Computed values

| Compound | Space group | Case | Functional | Remark | Result |
|---|---|---|---|---|---|
| CsC₄N₃ | #2 | - | r2SCAN | doubtful: two programs disagree under PBEsol | cell volume per atom 24.3 Å3/atom |
| intermetallic BaAl₂ | #227 | - | r2SCAN | - | density of electronic states g(E) within roughly 0.2 eV on either side of the Fermi level 0.518 states/eV per atom; free-carrier plasma energy averaged over all directions 4.902 eV; ⟨ρλ⟩ (orientational average) 14.95 10⁻¹⁶ Ω m² |
| GaAlAsBi | #156 | - | PBEsol | without LO-TO splitting | highest optical phonon frequency at Γ 310 cm⁻¹ |
| titanium tantalum vanadium germanide Ti₂TaVGe₂ | #115 | with the lattice vectors of Ti₂ZrVGe₂ | TPSS | - | density of electronic states g(E) within roughly 0.2 eV on either side of the Fermi level 0.610 states/eV per atom |
| ZnIn₃PTe₂Se₂ | #1 | - | r2SCAN | - | calculated energy band gap 1.20 eV |
| Sn₆Si₅Ge | #8 | - | r2SCAN | - | cell volume per atom 27.3 Å3/atom |
| intermetallic Ti₄Ni₃ | #191 | - | PET-OMat-S (machine-learned potential) | - | wavenumber of the lowest-lying optical phonon at the Brillouin zone centre (negative if imaginary) 142.0 cm⁻¹ |
| tin carbide SnC | #156 | (0001) in-plane biaxial strain of +0.8% | r2SCAN | - | calculated lowest direct band-gap energy E_dir 0.970 eV |
| Al5P4Sb | Cm | - | r2SCAN | doubtful | CBM effective mass 0.33 m₀ |
| Cd₃AsBr₂Cl | #6 | - | r2SCAN | - | cell volume per atom 34.4 Å3/atom |
| sodium titanium chloride Na₂TiCl₆ | #164 | - | r2SCAN | - | harmonic mean of the directional hole effective masses 1.694 m₀ |
| SnPtO4 | Cmmm | - | TASK | doubtful | harmonic mean of the directional hole effective masses 1.544 m₀ |